Simulation summary

We ran r2SCAN meta-GGA on CuGePSe (R3m) and found that its mean atomic volume is 20.3 Å³ per atom.
We ran r2SCAN meta-GGA on double perovskite Sr2CuTeO6 and found that its magnetic moment is 0.00 μB per atom.
We ran r2SCAN meta-GGA on Ca2RuO4(11-1) surface (P21/c) (O termination above Ca) and found that its magnetic moment within the atomic spheres of the uppermost Ru atoms is 1.11 μ_B.
When substitutional vanadium on the magnesium site in MgGa2SiAs4 (I-42m) is calculated with r²SCAN with HSE06 band edges (remark: further charges may be stable), the N_unpaired (q = +1) is 2 and the N_unpaired (q = 0) is 3.
When a rubidium antisite on the thallium site in Rb3Tl2I5 (C2/m) (at the allowed chemical potentials that minimize its formation energy) is calculated with r²SCAN+rVV10 with HSE06 band edges, the formation energy for EF in the middle of the band gap is 0.00 eV.
When TlCu4Se3(102) surface (P4/mmm) (Cu termination above Cu and Se) is calculated with r2SCAN meta-GGA, the Cu surface-atom displacement along the outward normal, referenced to the slab center is -1.04 Å.
When substitutional carbon on the nitrogen site in NaLiB2N2H10 (P-1) (2i position, fractional coordinates 0.49, 0.22, 0.12) is calculated with HSE06 hybrid DFT, the transition level ε(+/0) measured from the VBM is 3.48 eV, the transition level ε(+/0) measured down from the CBM is 2.09 eV, the transition level ε(0/−) measured from the VBM is 3.69 eV and the transition level ε(0/−) measured down from the CBM is 1.87 eV.
When Cu2CdGeSe3S(010) surface (Cm) (CdGeSeS termination above CuSe, from the bulk band edges) is calculated with HSE06 hybrid DFT, the IP is 5.55 eV.
We ran r2SCAN meta-GGA on Ag5Pb2O6(0001) surface (P-31m) (a half-occupied layer of Pb termination above 3 O) and found that its work function φ is 4.76 eV.
We ran DD-RSH-CAM on substitutional fluorine on the oxygen site in Sn2O3 (R-3) (remark: further charges may be stable) and found that its transition level ε(+/−) measured from the VBM is 2.47 eV and its transition level ε(+/−) measured down from the CBM is 1.42 eV.
We ran r²SCAN+rVV10 with HSE06 band edges on substitutional nitrogen on the tellurium site in Ba5SnTe6 (C2/m) (4i position, fractional coordinates 0.26, 0, 0.74) (remark: further charges may be stable) and found that its N_unpaired (q = +3) is 0.00, its N_unpaired (q = 0) is 1 and its N_unpaired (q = -1) is 0.00.
We ran HSE06 hybrid DFT on LiB13C2(011) surface (Imma) (Li termination above 2 B, from the bulk band edges) and found that its IP is 5.93 eV.